Computed values

PBEsol run on InAlSb2 (P-4m2), Sn substituting for Sb, under -2.25% of biaxial strain in the (001) plane, 6.25% Sn finished: computed maximum gap around the Fermi energy = 0.370 eV, computed E_gap (HOMO-LUMO) = 0.000 eV